DFT results

| crystal | symmetry | system | theory | result |
|---|---|---|---|---|
| Sr4V3RuO12 | Im-3m, #229 | - | PBE+U | maximum local spin moment 1.130 Bohr magnetons |
| Li8SiGeO8 | Amm2, #38 | - | PBE+D3(BJ) | CBM effective mass 0.65 m₀ |
| LaBiAl2O6 | P4/nbm, #125 | - | vdW-DF-cx | direction-averaged hole mass m_h (harmonic mean) 1.047 m₀; energy per atom referenced to the I-42m atomic arrangement 3.536 meV/atom |
| CrSBr | - | 2D sheet | DFT-LDA | magnetic moment 1.00 μB per atom |
| AlB3N4 | Pm | -2% uniaxial strain along [100] | rev-vdW-DF2 | longest Al–X distance (X = first-shell neighbor) 1.944 Å; mean strain normal to the load axis 0.187 % |
| In2ScLaO6 | P-6m2, #187 | - | GGA-PBE | B_0 120 GPa |
| ZrTiNbN3 | Imm2, #44 | - | DFT-LDA | calculated bandgap 0.00 eV |
| ordered Sc0.6Al0.4N | C2/m, #12 | -1.5% biaxial strain parallel to (100) | r²SCAN | volume per atom 10.0 Å³ per atom |